According to r²SCAN+rVV10, iron-doped 2H-WSe₂ (P63/mmc) at a doping level of 6.7×10²⁰ atoms/cm³ (4.17% W-site substitution) (layered bulk, periodic neutral impurities, cell held at the host r2SCAN+rVV10 lattice, point group -6m2 at the dopant) (remark: not checked against measurements; another form is close in energy, and other methods may prefer it) has a lattice strain perpendicular to c if the cell were freed of 0.161 %, a linear lattice strain per dopant density of 0.61 Å³ and a calculated change in the band gap from the dopants' lattice strain alone of -0.011 eV.